First-principles data

Compound  Space group  System  Method  Mean density of states in a window of roughly ±0.4 eV centred on EF [states/eV per atom]
CuS  #186  (0001) biaxial strain, ε = +1.2%  OFR2  0.815
Sn3GeC2  I-4m2  -  HSE  0.062